Calculated properties

compound  case  method  remark  result
amorphous Al₂O₃ surface bearing 7.2 OH groups per nm²  reaction [C6H6N]* + Ru(tmm)(CO)3 → [C6H6N]Ru(tmm)(CO)2* + CO (Ru(tmm)(CO)3 = tricarbonyl(trimethylenemethane)ruthenium) at a full inhibitor layer of aniline (bound by aniline + OH* → C6H6N* + H2O; 4.5 per nm²), 1.11 nm² surface unit cell, gas-phase pressure of 10 Pa  transition-state theory on optB88-vdW//r2SCAN+rVV10  not checked against measurements; from a constrained structure, not a true saddle; one patch of a glass that a learned potential made; the slab has a lower form; with estimated vibrations  log10(k/s⁻¹) from the adsorbed state at 250 °C -55.4
pristine Ru(0001)  reaction [C4H9S]* + SiH3(NiPr2) → NiPr2* + [C4H9S]SiH3 (SiH3(NiPr2) = (diisopropylamino)silane) at a full inhibitor layer of butanethiol (bound by BuSH → C4H9S* + ½ H2; 5.7 per nm²), 1.57 nm² surface unit cell, gas-phase pressure of 10 Pa  transition-state theory on rev-vdW-DF2//r2SCAN+rVV10  not checked against measurements; from a constrained structure, not a true saddle; with estimated vibrations  log10(k/s⁻¹) from the adsorbed state at 250 °C -50.9
Si₀.₅Ge₀.₅(100)(2×1) at 1 ML H coverage (one H on each dimer atom)  reaction Ru(tmm)(CO)3 → Ru(tmm)(CO)2* + CO (Ru(tmm)(CO)3 = tricarbonyl(trimethylenemethane)ruthenium), 1.22 nm² surface unit cell, gas-phase pressure of 10 Pa  transition-state theory on optB88-vdW//r2SCAN+rVV10  r2SCAN+rVV10 missed its lab check on sticking probabilities; one random arrangement of the alloy; with estimated vibrations  log10(k/s⁻¹) from the adsorbed state at 250 °C -4.7
amorphous SiO₂ surface bearing 4.1 OH groups per nm²  reaction O-H* + Ru(EtCp)2 → O-Ru(EtCp)* + EtCpH (Ru(EtCp)2 = bis(ethylcyclopentadienyl)ruthenium) at a full inhibitor layer of butyltrihydroxysilane (bound by Si(nBu)(OH)3 + H* → SiC4H11O2* + H2O; 2.8 per nm²), 1.45 nm² surface unit cell, gas-phase pressure of 10 Pa  transition-state theory on HSE06-D3(BJ)//r2SCAN+rVV10  not checked against measurements; from a constrained structure, not a true saddle; one patch of a glass that a learned potential made; the slab has a lower form; with estimated vibrations  log10(k/s⁻¹) from the adsorbed state at 250 °C -21.4
β-Si₃N₄(0001) with surface group densities of 6.0 nm⁻² (OH) and 6.0 nm⁻² (NH)  reaction N-H* + Hf(NMe2)4 → N-Hf(NMe2)3* + HNMe2 (Hf(NMe2)4 = tetrakis(dimethylamido)hafnium) at a full inhibitor layer of (dimethylamino)trimethylsilane (bound by SiMe3(NMe2) + H* → SiC3H9* + C2H7N; 2.0 per nm²), less one molecule per cell,, 1.50 nm² surface unit cell, gas-phase pressure of 10 Pa  transition-state theory on ωB97M-V//r2SCAN+rVV10  not checked against measurements; an unconfirmed saddle; other bonds change too; the slab has a lower form; with estimated vibrations  log10(k/s⁻¹) from the adsorbed state at 250 °C -1.0
amorphous HfO₂ surface bearing 6.7 OH groups per nm²  reaction Hf(NMe2)4 → HfC8H24N4(H)* (in which the surface's O-H bond parts, with what it took from the surface in brackets; Hf(NMe2)4 = tetrakis(dimethylamido)hafnium) at a full inhibitor layer of hexamethyldisilazane (bound by SiMe3(NHSiMe3) + H* → SiC3H9* + SiC3H11N; 2.5 per nm²), less one molecule per cell,, 1.19 nm² surface unit cell, gas-phase pressure of 10 Pa  transition-state theory on ωB97M-V//r2SCAN+rVV10  not checked against measurements; one patch of a glass that a learned potential made; with estimated vibrations  log10(k/s⁻¹) from the adsorbed state at 250 °C 7.8
amorphous TiO₂ surface bearing 4.1 OH groups per nm²  reaction Ru(cymene)(chd) → Ru(cymene)* + chd (Ru(cymene)(chd) = (1,3-cyclohexadiene)(p-cymene)ruthenium), 1.46 nm² surface unit cell, gas-phase pressure of 10 Pa  transition-state theory on optB88-vdW//r2SCAN+rVV10  r2SCAN+rVV10 missed its lab check on sticking probabilities; a higher saddle may lie on the way; a lower path may exist; a spin crossing wasn't calculated; one patch of a glass that a learned potential made; the saddle covers only part of the step; with estimated vibrations  log10(k/s⁻¹) from the adsorbed state at 250 °C -3.9
hydroxylated monoclinic ZrO2(-111), with 4.5 bridging OH per nm²  reaction O-H* + MoO2Cl2 → O-MoO2Cl* + HCl at a full inhibitor layer of butanal (bound by butanal + H* → C4H9O*; 3.0 per nm²), 1.33 nm² cell, gas at 10 Pa  transition-state theory on optB88-vdW//r2SCAN+rVV10  not checked against measurements; a lower path may exist; from a constrained structure, not a true saddle; the top may be a constrained point on the way into the layer; with estimated vibrations  log10(k/s⁻¹) from the adsorbed state at 400 °C 6.5